crystal, space group, system, theory, remark, result
tetragonal Zr4PtIn2Ga, #123, -, PET-MAD-S 1.6 (machine-learned potential), -, energy relative to the I4/mmm order -17.68 meV/atom
MgMnTeO6, P312, at 6 GPa, hybrid DFT (HSE06), not the ground state, largest spin moment on one atom 2.883 μB